Computed values

With LC-ωPBE-D3(BJ)/SMD//B3LYP-D4 with no outer waters, we obtain for the aqueous conversion of [VO(C2H4NO2)(H2O)3]⁺ (distorted octahedral, doublet, ligand bound by 1 amine N and 1 carboxyl O) to [VO(C2H5NO2)(OH)(H2O)3]⁺ (octahedral, doublet, ligand bound by 1 carboxyl O, protonated at amine N) (balanced by liquid water; ligand, in any protonation state: glycinate) (remark: not checked against measurements) a standard Gibbs energy change at 25 °C of 28.3 kJ mol⁻¹.
Calculations on a Zn atom (bonded to 4 O; 2.70 Å from the defect) at interstitial H (charge -1; as a hydroxyl; nearest metals Zn at 2.5 Å, Zn at 2.6 Å, Ga at 2.7 Å, Zn at 2.7 Å and Ga at 2.7 Å) in amorphous ternary oxide containing gallium and zinc in a mole ratio of 1 to 2 with LAK on r2SCAN geometries (remark: such values missed their lab check; a learned potential made the glass; metals trap two of the electrons, and in HSE06 such forms are almost never as stable as charge +1; includes a lasting rearrangement of the glass) yield a zinc-67 quadrupolar coupling C_Q of 28.8 MHz.